First-principles data

We ran transition-state theory on r2SCAN+rVV10 on the reaction aniline → NHPh* + H* (by N-H scission) on Ru(0001) precovered with one monolayer of H in threefold fcc hollows (at a gas pressure of 10 Pa, in a 1.01 nm² simulation cell) (remark: this method missed its lab check on sticking probabilities; assumes that the H is carried off) and found that its log₁₀ of the net reaction rate per surface site (s⁻¹) at 150 °C, side reactions ignored is -13.4, its log₁₀ of the net reaction rate per surface site (s⁻¹) at 250 °C, side reactions ignored is -10.9, its log₁₀ of the net reaction rate per surface site (s⁻¹) at 350 °C, side reactions ignored is -9.2 and its log₁₀ of the net reaction rate per surface site (s⁻¹) at 450 °C, side reactions ignored is -7.9.